DFT results

* CdBe<sub>3</sub>Te<sub>4</sub> in No. 121: HSE06 with spin-orbit coupling where it matters, at 300 K HSE06 hole DOS mass 0.34 m_e
* SrAg<sub>2</sub>GeS<sub>4</sub> in No. 121: HSE06 with spin-orbit coupling where it matters, at 300 K HSE06 hole DOS mass 0.50 m_e
* Ga<sub>3</sub>AlN<sub>4</sub> in No. 36, carriers: holes: HSE06 with spin-orbit coupling where it matters, at 300 K HSE06 hole DOS mass 2.08 m_e
* ZnBe<sub>3</sub>Se<sub>4</sub> in No. 121: HSE06 with spin-orbit coupling where it matters, at 300 K HSE06 hole DOS mass 0.59 m_e
* MgZnBe<sub>2</sub>Se<sub>4</sub> in No. 7, carriers: holes: HSE06 with spin-orbit coupling where it matters, at 300 K HSE06 hole DOS mass 0.78 m_e
* Cu<sub>2</sub>BeSiSe<sub>2</sub>S<sub>2</sub> in No. 7: HSE06 with spin-orbit coupling where it matters, at 300 K HSE06 hole DOS mass 0.98 m_e
* Cu2MgSiSe4 in I-42m: HSE06 with spin-orbit coupling where it matters, at 300 K HSE06 hole DOS mass 0.82 m_e
* Al2S3 in R-3c: HSE06 with spin-orbit coupling where it matters, at 300 K HSE06 hole DOS mass 2.73 m_e
* defect chalcopyrite CdAl<sub>2</sub>Te<sub>4</sub> in No. 82: HSE06 with spin-orbit coupling where it matters, at 300 K HSE06 hole DOS mass 0.58 m_e
* MgHg4S5 in I-4m2: HSE06 with spin-orbit coupling where it matters, at 300 K HSE06 hole DOS mass 1.32 m_e
* Ba<sub>3</sub>PO<sub>2</sub>N<sub>2</sub>H in No. 15, carriers: holes: HSE06 with spin-orbit coupling where it matters, at 300 K HSE06 hole DOS mass 4.86 m_e
* CuAlTe<sub>2</sub> in No. 122: HSE06 with spin-orbit coupling where it matters, at 300 K HSE06 hole DOS mass 0.50 m_e